Calculated properties

B19 MoPt, +2.4% shear strain between [010] and [001]
functional: r²SCAN
electronic DOS in a window of about ±0.2 eV centered on the Fermi energy: 0.657 states/eV per atom
⟨v_F⟩: 4.008 10⁵ m/s
ΔE vs. the undeformed cell: 3.699 meV per atom
shear stress: 3.202 GPa

AuCd-type NbPt
functional: r2SCAN+D3(BJ)
electronic DOS in a window of about ±0.2 eV centered on the Fermi energy: 0.805 states/eV per atom
⟨v_F⟩: 4.316 10⁵ m/s

tetragonal Ti4Zr in No. 87
functional: r2SCAN+D3(BJ)+SOC
electronic DOS in a window of about ±0.2 eV centered on the Fermi energy: 1.308 states/eV per atom

hexagonal CaSi2 in No. 191, on the lattice of BaSi2
functional: r²SCAN
electronic DOS in a window of about ±0.2 eV centered on the Fermi energy: 0.509 states/eV per atom

orthorhombic Sr2IrPtIn4 in No. 38, on the lattice of Sr2CoIrIn4
functional: r2SCAN+rVV10
electronic DOS in a window of about ±0.2 eV centered on the Fermi energy: 0.464 states/eV per atom

Ti3HfC2N2 in Cmmm
functional: AM05
electronic DOS in a window of about ±0.2 eV centered on the Fermi energy: 0.317 states/eV per atom

trigonal LaInSi2 in No. 164, -4.5% biaxial strain in the (11-20) plane
functional: HSE06
electronic DOS in a window of about ±0.2 eV centered on the Fermi energy: 0.277 states/eV per atom
ΔE vs. the undeformed cell: 37.87 meV per atom
average in-plane stress (tensile positive): -6.176 GPa

monoclinic W2ReS5Te in No. 8
functional: HSE06+D3(BJ)
electronic DOS in a window of about ±0.2 eV centered on the Fermi energy: 0.237 states/eV per atom

tetragonal HfTiAl2 in No. 123
functional: r2SCAN+rVV10
electronic DOS in a window of about ±0.2 eV centered on the Fermi energy: 0.721 states/eV per atom
⟨v_F⟩: 4.574 10⁵ m/s

ZnSe in Fm-3m, +3% biaxial strain in the (001) plane, other dimensions held
functional: WC
electronic DOS in a window of about ±0.2 eV centered on the Fermi energy: 0.393 states/eV per atom
⟨v_F⟩: 4.498 10⁵ m/s

Ti3TaC in Pm-3m
functional: LDA
electronic DOS in a window of about ±0.2 eV centered on the Fermi energy: 0.998 states/eV per atom

Ti6AuPd in Pm-3
functional: SCAN+rVV10
electronic DOS in a window of about ±0.2 eV centered on the Fermi energy: 1.104 states/eV per atom

tetragonal Pt2NiRu5 in No. 139, on the lattice of Co2NiRu5
functional: MS0
electronic DOS in a window of about ±0.2 eV centered on the Fermi energy: 1.001 states/eV per atom

tetragonal SrCa3Li2 in No. 99
functional: r²SCAN
electronic DOS in a window of about ±0.2 eV centered on the Fermi energy: 0.955 states/eV per atom
direction-averaged Drude plasma frequency: 4.107 eV
basal-plane Drude plasma energy ħω_p: 4.043 eV
intraband plasma frequency ω_p (E ∥ c): 4.233 eV
(ρλ)_avg over directions: 15.53 10⁻¹⁶ Ω m²
resistivity–mean free path product in the basal plane: 16.02 10⁻¹⁶ Ω m²

AlInS2 in R-3m
functional: optB88-vdW
electronic DOS in a window of about ±0.2 eV centered on the Fermi energy: 0.078 states/eV per atom
Voigt–Reuss–Hill shear modulus: 25.72 GPa
Hill Young's modulus E_H: 67.34 GPa
elastic modulus C11: 111.3 GPa
elastic modulus C12: 36.27 GPa
elastic modulus C13: 30.31 GPa

tetragonal Ba2TiCuN in No. 123
functional: PBEsol
electronic DOS in a window of about ±0.2 eV centered on the Fermi energy: 0.865 states/eV per atom
Voigt–Reuss–Hill shear modulus: 24.96 GPa
Hill Young's modulus E_H: 63.95 GPa
elastic modulus C11: 84.90 GPa
elastic modulus C12: 10.95 GPa
elastic modulus C13: 19.10 GPa